Computed values

GaSr2 [Pnma], (201) facet; r2SCAN+rVV10; surface energy 0.65 J/m2
AlB2Fe6 [Immm], (112) facet; r²SCAN; surface energy 2.31 J/m2
Ag3Cl7Pb2 [Cmc2_1], (510) facet; r2SCAN+rVV10; surface energy 0.32 J/m2
AlNi4Zr5 [P4/m], (310) facet, spin polarization neglected; r²SCAN; surface energy 1.96 J/m2